First-principles data

crystal; space group; method; heat of formation [eV/atom]
trigonal HfTi2O6; P312, no. 149; r2SCANh; -3.4
trigonal Li4Sc2P3Cl; P-3m1, no. 164; r2SCAN meta-GGA; -1.3
tetragonal Na2LuBiO4; I-4m2, no. 119; HSE06 hybrid DFT; -2.0
hexagonal Li2Y3CuGe3; P-6m2, no. 187; r2SCAN meta-GGA; -0.7
monoclinic LiInS2; Cm, no. 8; r2SCAN meta-GGA; -1.1
monoclinic Cs3Fe2Cl7F2; C2, no. 5; r2SCAN+U+rVV10; -1.9
orthorhombic EuNi4Cu; Cmmm, no. 65; r2SCAN meta-GGA; -0.1
tetragonal CoRhP; P4/nmm, no. 129; r2SCAN meta-GGA; -0.6